First-principles data

Crystal & Symmetry & Case & Method & Remark & Bulk elastic modulus [GPa] \\
\hline
monoclinic W$_{4}$S$_{4}$Se$_{3}$Te & Pm & - & PET-OMAD-S+D3(BJ) (machine-learned potential) & - & 79 \\
tetragonal CuNiMnIn & P4/nmm & superlattice, 1/1 stacking & PET-OMat-S (machine-learned potential) & - & 118 \\
tetragonal HfScN$_{2}$ & P4/mmm & superlattice, 1/1 stacking & DFT-r2SCAN & - & 252 \\
tetragonal In$_{4}$P$_{2}$SbAs & P$\bar{4}$m2 & superlattice, 1/1 stacking & DFT-PBEsol & - & 56 \\
orthorhombic Cd$_{2}$ZnSeSTe & Pmm2 & superlattice, 1/1 stacking & SevenNet-0 (machine-learned potential) & - & 44 \\
tetragonal HfZrN & P$\bar{4}$2$_{1}$m & superlattice, 2/2 stacking & SevenNet-l3i5 (machine-learned potential) & - & 171 \\
FeCoPtNi & P4/mmm & - & PET-OMat-S (machine-learned potential) & - & 188 \\
rhombohedral HgZnSeS & R3m & superlattice, 1/1 stacking & MACE-MPA-0 (machine-learned potential) & - & 49 \\
tetragonal Ti$_{2}$Pt$_{2}$GeSi & P$\bar{4}$m2 & - & PET-MAD-S 1.6+D3(BJ) (machine-learned potential) & - & 172 \\
CsRbSe & P4/mmm & 2 + 2 superlattice & PET-OMat-S (machine-learned potential) & - & 13 \\
rhombohedral MnFeC$_{2}$O$_{6}$ & R32 & superlattice, 2/2 stacking & DFT-PBEsol & not the ground state & 118 \\
monoclinic Ga$_{2}$Al$_{2}$As$_{3}$Sb & C2 & - & GFN1-xTB (tight binding) & - & 61 \\
orthorhombic AlW$_{2}$ & Fmmm & - & PET-OMat-S (machine-learned potential) & - & 212 \\
tetragonal TaSiC$_{2}$ & I$\bar{4}$2d & - & PET-OMAD-S (machine-learned potential) & - & 210 \\
hexagonal Cu$_{2}$ScGaO$_{4}$ & P$\bar{6}$m2 & superlattice, 2/2 stacking & SevenNet-l3i5 (machine-learned potential) & - & 144 \\
rhombohedral TaHfVC$_{2}$ & R3m & - & MACE-MPA-0 (machine-learned potential) & - & 221 \\
orthorhombic NaAgO & Pmmm & superlattice, 1/1 stacking & MACE-MPA-0+D3(BJ) (machine-learned potential) & - & 48 \\
orthorhombic Zr$_{2}$MoWGe$_{4}$Si$_{4}$ & Pmc2$_{1}$ & superlattice, 2/2 stacking & PET-OMAD-S (machine-learned potential) & - & 151 \\
FeCo2Ni & P3m1 & - & MEAM (force field) & - & 199 \\
monoclinic Cd$_{2}$ZnHgSe$_{2}$Te$_{2}$ & Pc & superlattice, 2/2 stacking & Stillinger-Weber (force field) & - & 52 \\
orthorhombic BeBrCl & Pccm & superlattice, 2/2 stacking & PBE+D3(BJ) & - & 11 \\
tetragonal Li$_{2}$MgAg & P4/mmm & superlattice, 1/1 stacking & DFT-PBE & - & 33 \\
monoclinic TaVNb$_{2}$C$_{2}$N$_{2}$ & Pm & superlattice, 1/1 stacking & MACE-MPA-0 (machine-learned potential) & - & 318 \\
monoclinic Al$_{4}$P$_{2}$AsSb & Cm & - & GFN1-xTB (tight binding) & - & 70 \\
monoclinic Cd$_{3}$ZnS$_{2}$TeSe & Pm & superlattice, 1/1 stacking & Stillinger-Weber (force field) & - & 61 \\
hexagonal Ti$_{2}$PI & P$\bar{6}$m2 & - & DFT-PBE & - & 81 \\
orthorhombic Mg$_{2}$Cu$_{2}$SnSb & Pmn2$_{1}$ & superlattice, 2/2 stacking & PET-OMat-S (machine-learned potential) & - & 68 \\
trigonal ZrSSe & P3m1 & - & rev-vdW-DF2 & - & 37 \\
trigonal CoNiTe$_{4}$ & P$\bar{3}$m1 & superlattice, 1/1 stacking & MACE-MPA-0 (machine-learned potential) & - & 48 \\
monoclinic In$_{2}$GaAlSb$_{2}$As$_{2}$ & Pm & superlattice, 1/1 stacking & PET-OMat-S (machine-learned potential) & - & 46 \\
orthorhombic Mn$_{2}$NiCuBiSb & Pmm2 & superlattice, 1/1 stacking & SevenNet-0 (machine-learned potential) & - & 88 \\
SiGeC6 & P-4m2 & 1 + 1 superlattice & DFT-PBE & - & 263 \\